1. In₃P₂As (P3m1, No. 156), +1.5% (0001) biaxial strain, out-of-plane dimension fixed: GFN1-xTB (tight binding) (remark: without LO-TO splitting) highest-frequency Γ mode without LO–TO splitting 324 cm-1